- amorphous HfO2 with 6.7×10¹⁴ OH/cm², reaction [C2H5S]* + Hf(NMe2)4 → NMe2* + [C2H5S]Hf(NMe2)3 (Hf(NMe2)4 = tetrakis(dimethylamido)hafnium) at a full inhibitor layer of ethanethiol (bound by EtSH + OH* → C2H5S* + H2O; 3.3 per nm²), less one molecule per cell,, 1.19 nm² cell, gas at 10 Pa: transition-state theory on HSE06-D3(BJ)//r²SCAN+rVV10 (remark: not checked against measurements; an unconfirmed saddle; in the adsorbed product the ligand only bridges to the surface; one patch of a glass that a learned potential made; the separated products may be too high; with estimated vibrations) common logarithm of the net per-site reaction rate in s⁻¹ at 150 °C, competition from other reactions ignored -3.1, common logarithm of the net per-site reaction rate in s⁻¹ at 250 °C, competition from other reactions ignored -3.0, common logarithm of the net per-site reaction rate in s⁻¹ at 350 °C, competition from other reactions ignored -3.8
- wurtzite aluminium nitride in No. 186, point defect H_{i}, charge 0, spin 1/2, about C3v symmetry, nucleus: Al with 4 N at 1.89 to 1.90 Å, 2.45 Å from the atom with the most spin, mean of 3 alike: HSE06 (remark: this charge is never the stable one) ²⁷Al CQ 1.35 MHz, asymmetry parameter η 0.49, ∫(ρ↑ − ρ↓) dV over the atom's Voronoi cell -0.001 electrons, d contribution to the site's PAW-sphere spin magnetisation -0.001 electrons